Calculated properties

We ran CCSD(T)//ωB97X-D3(BJ) on the dissociation of an isolated SiHBrI molecule into SiBrI and H⁻ upon capture of a free electron (remark: not checked against measurements) and found that its thermochemical threshold energy at 0 K is 1.34 eV.

We ran ωB97X-D3(BJ) on the transition state of the gas-phase abstraction TaF5 + SiCl3 → TaF4 + SiCl3F (doublet path) and found that its Ta-F distance (breaking bond) is 2.00 Å, its Ta-F Mayer bond order (breaking bond) is 0.66, its Si-F distance (forming bond) is 2.22 Å and its Si-F Mayer bond order (forming bond) is 0.28.

When the S_Si defect in diamond cubic elemental silicon [Fd-3m] (q = +2, defect density 1×10²⁰ cm⁻³, without phonon-carrier scattering) is calculated with HSE06 (partly with r2SCAN force constants) + T-matrix and Boltzmann transport (remark: the same calculation in r2SCAN missed its lab check on dopants that give free carriers; from a small supercell, whose images affect the defect strongly), the lattice thermal conductivity at 300 K (with only the defect's mass change) is 172 W/(m K) and the lattice thermal conductivity at 300 K (with only the defect's force-constant change) is 134 W/(m K).

When an O atom (neighbours Ga at 1.78 Å (which has 3 O), Zn at 2.00 Å (4 O), In at 2.11 Å (5 O); 2.96 Å from the defect) at an O vacancy (charge +1; the missing O was bonded to 1 In, 1 Ga and 2 Zn; nearest metals Ga at 1.9 Å, Zn at 2.0 Å, Zn at 2.4 Å, In at 2.6 Å and In at 3.4 Å) in amorphous In-Ga-Zn-O (In:Ga:Zn = 3:1:2) is calculated with LAK on r2SCAN geometries (remark: a learned potential made the glass; this form is never the stable one in HSE06), the net s spin on the atom (in its PAW sphere) is 0.006 electrons and the net p spin on the atom (in its PAW sphere) is 0.081 electrons.

We ran r2SCAN+rVV10 on w-AlN:Sc with Sc at 16.7% of cation sites ((0001) film, 0% biaxial strain, one Al40Sc8N48 SQS, lowest-barrier unconstrained switching path found, 48 f.u.) and found that its volume per cation site (at the transition state) is 22.13 Å³, its c/a ratio (at the transition state) is 1.589 and its calculated band gap (at the transition state) is 4.0 eV.

We ran r²SCAN on an In atom (neighbours O at 2.05, 2.07 and 2.12 Å; nearest metal Zn at 2.73 Å; 1.63 Å from the defect) with the most spin in its sphere at an O vacancy (charge +1; the missing O was bonded to 1 In and 3 Zn; nearest metals In at 1.6 Å, Zn at 2.0 Å, Zn at 2.2 Å, Zn at 2.6 Å and Zn at 3.0 Å) in amorphous In-Ga-Zn-O (In:Ga:Zn = 5:1:6) (remark: not checked against measurements; a learned potential made the glass; this method's Ga and In couplings were 30 to 70% too small in two measured radicals; the isotropic part lacks core polarization; this form is never the stable one in HSE06) and found that its isotropic ¹¹⁵In hyperfine coupling is 2615 MHz, its principal ¹¹⁵In hyperfine value (smallest in size) is 2524 MHz, its principal ¹¹⁵In hyperfine value (middle in size) is 2529 MHz and its principal ¹¹⁵In hyperfine value (largest in size) is 2792 MHz.

When an H atom (neighbours In at 1.98 Å (which has 5 O), In at 2.18 Å (5 O); nearest O at 2.75 and 2.85 Å) at an O vacancy holding one H (charge +1; as H on metal; the missing O was bonded to 3 In; nearest metals In at 2.0 Å, In at 2.2 Å, In at 2.5 Å, In at 3.2 Å and In at 3.7 Å) in amorphous In2O3 is calculated with LAK on r2SCAN geometries (remark: such values missed their lab check, which had only other elements; a learned potential made the glass), the quadrupole coupling C_Q of ²H is 0.028 MHz and the field-gradient asymmetry η is 0.85.

We ran r2SCAN with semicore states on the 16 Ga atoms in amorphous In-Ga-Zn-O (In:Ga:Zn = 4:2:3) (quenched sample no. 2, free of defects) (remark: such values missed their lab check; a learned potential made the glass) and found that its mean size of the quadrupole coupling C_Q of ⁷¹Ga (over all) is 16.7 MHz, its mean size of the quadrupole coupling C_Q of ⁷¹Ga (over the 12 bonded to 4 O) is 16.2 MHz and its mean size of the quadrupole coupling C_Q of ⁷¹Ga (over the 4 bonded to 5 O) is 18.0 MHz.

We ran transition-state theory on r2SCAN+rVV10 on tricarbonyl(trimethylenemethane)ruthenium adsorbed on a full inhibitor layer of bis(dimethylamino)dimethylsilane (bound by SiMe2(NMe2)2 → SiC4H12N* + C2H6N*; 1.3 per nm²) on bare TiSi2(001) in the C54 phase (surface cell area 1.57 nm², p = 10 Pa) (remark: not checked against measurements; the slab has a lower form; with estimated vibrations) and found that its log10 of the equilibrium fractional coverage by the intact molecule, ignoring reactions (250 °C) is -4.3.

When the reaction SiH3(NiPr2) → SiH2(NiPr2)* + H* (SiH3(NiPr2) = (diisopropylamino)silane) at a full inhibitor layer of aniline (bound by aniline → C6H6N* + ½ H2; 2.0 per nm²) on clean W(110) (surface cell area 1.48 nm², p = 10 Pa) is calculated with transition-state theory on rev-vdW-DF2//r2SCAN+rVV10 (remark: not checked against measurements; with estimated vibrations), the log10 of the rate constant of the reaction from the adsorbed state in s⁻¹ (250 °C) is 12.7.

We ran r2SCAN ΔSCF on a Ga atom (with a share of the trapped electrons; neighbours O at 1.98, 1.99 and 2.02 Å; nearest metal Zn at 2.50 Å; 1.62 Å from the defect) at an O vacancy holding one H (charge -1; as H on metal; the missing O was bonded to 1 In, 1 Ga and 2 Zn; nearest metals Zn at 1.4 Å, Ga at 1.6 Å, Zn at 2.3 Å, In at 2.4 Å and Ga at 3.4 Å) in amorphous In-Ga-Zn oxide (In:Ga:Zn = 1:3:2) (remark: not checked against measurements; a learned potential made the glass; it may ionize in a larger cell; metals trap two of the electrons, and in HSE06 such forms are almost never as stable as charge +1; without the cell's charged background, about 0.2 eV higher per unit of positive charge) and found that its core-level Ga 2p binding-energy shift (relative to its element's mean in the defect-free film) is -0.56 eV.

We ran B2GP-PLYP-D3(BJ)//ωB97X-D3(BJ) on the gas-phase dissociative ionization e⁻ + Zr(OiPr) → Zr + OiPr⁺ (rearranged) + 2 e⁻ (remark: not checked against measurements; spin-contaminated; an atom's spin-orbit lowering may be too small) and found that its thermochemical threshold energy at 0 K is 10.55 eV.

We ran RPBE//rev-vdW-DF2 on adsorbed O atom on C2H5-precovered Ru(0001), C2H5 precoverage 2.9 × 10¹⁴ cm⁻² (in-plane cell area 1.02 nm²) (remark: the same calculation in rev-vdW-DF2 missed its lab check on clean surfaces; the search may have missed a lower arrangement of the layer) and found that its formation energy (against H2O(g) and H2(g)) is -0.11 eV and its change in adsorption energy from the clean surface (positive if weaker) is 0.07 eV.

When La/Ta co-substituted ZrO2 (monoclinic, P21/c) with cation fractions of 12.5% and 12.5%, respectively (zero pressure, one Zr24La4Ta4O64 SQS) is calculated with r2SCAN+rVV10 (remark: not checked against measurements), the mean optical permittivity is 4.98.

When the reaction Si-C + H2O → Si-OH + H-C of one molecule with one Si-C bond in hydrogenated amorphous silicon carbonitride (SiCN:H) with 39% H (modelled as Si36N22C28H54) (at one 1.89 Å bond picked for a low product, with the attacked Si bonded to 1 H, 1 N and 2 C, and the leaving C to 1 H and 3 Si at angles of 90°, 110° and 146° to the bond) is calculated with r2SCAN on r2SCAN+rVV10 geometries (remark: the same calculation in r2SCAN+rVV10 missed its lab check on reaction energies; the glass is a bond-switching model), the reaction energy (from the free gas and the empty glass, negative if favourable) is -2.01 eV.

When the reaction Hf(MeCp)2Me2 → Hf(MeCp)2Me* + Me* (Hf(MeCp)2Me2 = dimethylbis(methylcyclopentadienyl)hafnium) on bare Pt(111) (1.07 nm² cell) is calculated with RPBE//r2SCAN+rVV10 (remark: r2SCAN+rVV10 missed its lab check on barriers; a lower, reacted state exists; its electronic state is in doubt), the activation barrier (from the adsorbed state) is 0.61 eV.